Computed values

Formula & Symmetry & Theory & Minimum first-shell coordination distance d_min of La [Å] & Longest La–neighbour distance in the first coordination sphere [Å] \\
\hline
La6AsP3Se2 & C2 & r2SCAN meta-GGA & 2.984 & 3.128 \\